First-principles data

crystal & space group & theory & remark & magnetic moment per atom [μB/atom] \\
\hline
Zr3TaWN3 & P4/nmm & r2SCAN & - & 0.00 \\
Nb2VSe6S3 & P2_1/m & r²SCAN+D4 & the magnetic order is undecided & 0.00 \\
ThTe & Fm-3m & r²SCAN+rVV10 & - & 0.00 \\
Ag4P3 & C2/m & r²SCAN+rVV10 & - & 0.00 \\
MoSbS4 & P6_3/mmc & r²SCAN+rVV10 & - & 0.00 \\
Pb2TcO4 & P4_2/mbc & r2SCAN & - & 0.00 \\
YCuMnO4 & P2/m & r²SCAN+U & - & 0.00 \\
Sm4EuNi3C & Cmcm & r2SCAN & 4f moments left out; the magnetic order is undecided & 0.85 \\
AlC & P3m1 & r²SCAN+rVV10 & - & 0.00 \\
Ga3Bi5 & P21/m & r²SCAN+rVV10 & - & 0.00 \\
Ga2TeF4 & C2/c & r²SCAN+rVV10 & - & 0.00 \\
AgSi3As5 & P2_1/m & r²SCAN+rVV10 & - & 0.00 \\
ordered Ba0.5Sr0.5In2 & P-6m2 & r2SCAN & - & 0.00 \\
Co2NiB2 & Pnnm & r2SCAN & - & 0.00 \\
Ni2SiO4 & P6_3mc & r²SCAN+U & - & 0.00 \\
Cu2IrMoRe2S8 & I-42m & r2SCAN & - & 0.00 \\
ScNb2Pd & Pmma & r2SCAN & - & 0.00 \\
Ta3AgSi & P4bm & r2SCAN & - & 0.00 \\
Cr2FeP3 & Pnma & r2SCAN & - & 0.00 \\
NbO2 & P2_1/c & r²SCAN+rVV10 & - & 0.00 \\
TlCu3Ti2S5 & Cmcm & r2SCAN & - & 0.00 \\
Gd3Al5O12 & P-3m1 & r2SCAN & - & 0.00 \\
SrNb2 & Pmma & r2SCAN & the magnetic order is undecided & 0.03 \\
LiZn4AlSe6 & P3 & r²SCAN+rVV10 & - & 0.00 \\